First-principles data

Formula & Space group & System & Method & Remark & Result \\
\hline
stepped 4H-SiC(0001) surface with bilayer steps, H-terminated except at the reaction site & - & reaction SiH2Cl* + H* → SiH2* + HCl(g) (elimination from an adsorbed fragment; the group's Cl leaves with the other site's H, and its Si atom bonds to that site) at an atom of a step's edge and a top atom bonded to it (C-SiH2Cl and Si-H), 2.62 nm² cell & transition-state theory on rev-vdW-DF2//r²SCAN+rVV10 & not checked against measurements; the reference surface relaxed to a lower form & log10 of the rate constant of crossing the barrier in s⁻¹ (1100 °C) 4.6; log10 of the rate constant of crossing the barrier in s⁻¹ (1350 °C) 6.1; log10 of the rate constant of crossing the barrier in s⁻¹ (1600 °C) 7.2 \\
monoclinic HfO$_{2}$ & P2$_{1}$/c & hafnium-site cobalt, charge -2, 3 unpaired electrons, no free-carrier scattering, 1e20 defects/cm³, 300 K, relaxation-time approximation & HSE06 (partly with r²SCAN force constants) + T-matrix and Boltzmann transport & the same calculation in r2SCAN missed its lab check on dopants that give free carriers; the defect's scattering is probably a little low; leaves out scattering by the defect's spin or reorientation; the host's anharmonic force constants fit less well than usual & phonon frequency (below which 50% of the heat is carried) 2.2 THz; phonon mean free path (below which 50% of the heat is carried) 38 nm \\
low-cristobalite SiO$_{2}$ (101) facet terminated by single silanols at 4.9/nm² & - & N atom (in C4H12NO3Si; bonded to 2 C and Si; accepting an H bond from O) of the adsorbed product of the step O-SiMe2(NMe2)* + O3 → O-SiMe(NMe2)(OOOMe)* (earlier: SiMe2(NMe2)2 binds at O-H and loses NMe2 as HNMe2), coverage 0.61 per nm² & r²SCAN+rVV10 & the product may have lower forms & bond length N-C 1.47 Å; bond length N-Si 1.74 Å; hydrogen-bond length from H to its acceptor (accepted from O) 1.63 Å; height above the adsorbate-free surface's top heavy atom 1.7 Å \\
AlOs & Pm$\bar{3}$m & aluminum-site zinc, rich limits set by the pure elements or spontaneous vacancies, ignoring other compounds & RPBE on r²SCAN geometries & not checked against measurements & solution energy (Os-rich, Zn from bulk Zn) 1.00 eV; solution energy (Al-rich, Zn from bulk Zn) 1.73 eV \\